crystal & symmetry & case & functional & remark & result \\
\hline
double perovskite Ca$_{2}$CrSbO$_{6}$ & - & - & WC & doubtful & m$_{e}$* 1.98 m₀ \\
Nb$_{4}$AlB(101) surface & P4/mcc & 3.9 Å thick & DFT (PBEsol) & - & DOS within ~0.2 eV of E$_{F}$ 0.805 states/eV per atom \\
ordered Cu2ZnGeS2Te0.5Se1.5 & P1, #1 & - & PET-OMAD-S (machine-learned potential) & - & average volume per atom 20.2 A^3/atom \\
Ta$_{6}$MnFeIr$_{8}$ & Immm & - & PET-OMat-S (machine-learned potential) & - & v$_{t}$ (polycrystal) 2.336 km s⁻¹; elastic Debye temperature θ$_{D}$ 312.7 K \\
CoZnSn & Ama2 & - & DFT (PBEsol) & without LO-TO splitting & highest Γ-point phonon frequency 295 1/cm \\
Ru$_{4}$Rh$_{3}$(0001) surface & P6$_{3}$/m & 10.7 Å thick & hybrid DFT (HSE06) & - & vacuum work function 5.12 eV \\
Sc$_{2}$Al$_{3}$Si$_{2}$ & C2/m & - & DFT (r2SCAN) & - & DOS within ~0.4 eV of E$_{F}$ 0.291 states/eV per atom; Voigt–Reuss–Hill shear modulus 77.86 GPa; Hill Young's modulus E$_{H}$ 186.2 GPa; Voigt-Reuss-Hill Poisson ratio ν$_{VRH}$ 0.196; polycrystalline longitudinal sound velocity 8.042 km s⁻¹; v$_{t}$ (polycrystal) 4.945 km s⁻¹ \\
CsMnCl3 & R3m & In substituting for Mn (site 2 of 3), 1 in 6 & hybrid DFT (HSE06) & - & theoretical maximum gap around the Fermi energy 1.477 eV; theoretical energy of the lowest unoccupied state relative to the highest occupied state 0.600 eV; net magnetic moment of the simulation cell (spin only) 5.999 μB; maximum atom-resolved spin moment 4.541 μB \\
Sb$_{3}$Te$_{4}$ & Cmmm & - & DFT (PBEsol) & - & average volume per atom 32.6 A^3/atom \\
TiNbC & R-3m & neutral titanium-on-niobium antisite defect ($\mathrm{Ti_{Nb}}$), 24 atoms per supercell & MGGAC & - & DOS within ~0.4 eV of E$_{F}$ 0.626 states/eV per atom \\
BaMgGe(110) surface & P2$_{1}$3 & 5.1 Å thick & DFT (r2SCAN) & - & surface energy γ 0.57 J/m² \\
Cd5HgS3Se3 & Cm & neutral S interstitial, 36-atom cell & DFT (r2SCAN) & - & theoretical maximum gap around the Fermi energy 0.797 eV; theoretical energy of the lowest unoccupied state relative to the highest occupied state 0.797 eV \\
W$_{2}$MoReS$_{8}$ & Imm2 & antimony substitutional on tungsten ($\mathrm{Sb_{W}}$), site fraction 1/4 & HISS & doubtful: the average over energy may be far from the value at the Fermi level itself, and can even change the other way & DOS within ~0.4 eV of E$_{F}$ 0.200 states/eV per atom \\
LaYO4 & Cm & (010) surface, 5.9 Å film & r2SCAN+D3(BJ) & - & surface energy γ 1.36 J/m² \\
Hf2Mn3Ga & P63/mmc & - & DFT (r2SCAN) & - & DOS within ~0.4 eV of E$_{F}$ 0.826 states/eV per atom \\
GeSi$_{8}$C(11-20) surface & R3m & 5.6 Å thick & hybrid DFT (HSE06) & doubtful: it includes the strain energy of another functional's geometry & surface energy γ 1.16 J/m² \\